With r2SCAN+rVV10, we obtain for AlNaTe2 (#140) an abs(C_Q) for Al of 1.47 MHz, a highest nuclear quadrupole resonance frequency of aluminum of 0.442 MHz, a V_zz(Te) of -23.4 ×10²¹ V/m² and a Te-site field-gradient asymmetry parameter of 0.61.
Calculations on KEuSO4F (#2) with r²SCAN yield an abs(C_Q) for Eu of 227 MHz, a highest nuclear quadrupole resonance frequency of europium of 64.5 MHz, a V_zz(S) of 0.72 ×10²¹ V/m², a S-site field-gradient asymmetry parameter of 0.82, an abs(C_Q) for S of 1.20 MHz and a highest nuclear quadrupole resonance frequency of sulfur of 0.664 MHz.
With r²SCAN, we obtain for ZnCaTeO5 (#15) an abs(C_Q) for Zn of 10.7 MHz, a highest nuclear quadrupole resonance frequency of zinc of 3.14 MHz, a V_zz(Te) of 18.0 ×10²¹ V/m² and a Te-site field-gradient asymmetry parameter of 0.50.
Calculations on CaZn2Ge2 (I4/mmm) with r²SCAN yield an abs(C_Q) for Zn of 6.48 MHz, a highest nuclear quadrupole resonance frequency of zinc of 1.94 MHz, a V_zz(Ge) of 7.31 ×10²¹ V/m², a Ge-site field-gradient asymmetry parameter of 0.00, an abs(C_Q) for Ge of 34.6 MHz and a highest nuclear quadrupole resonance frequency of germanium of 5.77 MHz.
Calculations on MnH2P2O7 (#15) with r2SCAN+U yield an abs(C_Q) for H of 0.166 MHz, a highest nuclear quadrupole resonance frequency of hydrogen of 0.130 MHz, a V_zz(P) of -5.54 ×10²¹ V/m² and a P-site field-gradient asymmetry parameter of 0.83.
Calculations on MgSc2La (#99) with r²SCAN yield an abs(C_Q) for Mg of 1.96 MHz and a highest nuclear quadrupole resonance frequency of magnesium of 0.588 MHz.
With r²SCAN, we obtain for Sc14HfTi (Amm2) an abs(C_Q) for Ti of 11.3 MHz and a highest nuclear quadrupole resonance frequency of titanium of 2.24 MHz.
Calculations on MgDy2Ge2 (#127) with r²SCAN yield an abs(C_Q) for Ge of 45.4 MHz and a highest nuclear quadrupole resonance frequency of germanium of 7.12 MHz.
With r2SCAN+U+rVV10, we obtain for WTlH2Cl8 (#2) an abs(C_Q) for H of 0.142 MHz and a highest nuclear quadrupole resonance frequency of hydrogen of 0.107 MHz.
With r²SCAN, we obtain for Al4Ga3MgBa2 (#115) an abs(C_Q) for Mg of 8.55 MHz and a highest nuclear quadrupole resonance frequency of magnesium of 2.56 MHz.
Calculations on Ga3In4Sr (#123) with r²SCAN yield an abs(C_Q) for In of 107 MHz and a highest nuclear quadrupole resonance frequency of indium of 17.7 MHz.
With r2SCAN+rVV10, we obtain for ordered LiI0.25Br0.25Cl0.5 (#31) an abs(C_Q) for Br of 22.8 MHz, a highest nuclear quadrupole resonance frequency of bromine of 12.5 MHz, a V_zz(Cl) of 1.22 ×10²¹ V/m², a Cl-site field-gradient asymmetry parameter of 0.66, an abs(C_Q) for Cl of 2.41 MHz and a highest nuclear quadrupole resonance frequency of chlorine of 1.29 MHz.